DFT results

crystal, space group, functional, closest interatomic contact involving bismuth [Å]
monoclinic Bi1 S2, C2/m, r2SCAN+D3(BJ), 2.616